At the rev-vdW-DF2 level, Zn(acac) adsorbed on Rh(111) (acac: acetylacetonate) shows a shortest Zn-Rh distance (adsorbate Zn, surface Rh) of 2.53 Å, a shortest C-Rh distance (adsorbate C, surface Rh) of 2.18 Å, a shortest O-Rh distance (adsorbate O, surface Rh) of 2.10 Å, a length of the longest C-C bond within the adsorbed species of 1.52 Å, a d$_{max}$(Zn-O) within the adsorbate of 2.25 Å and a d$_{max}$(C-O) within the adsorbate of 1.37 Å.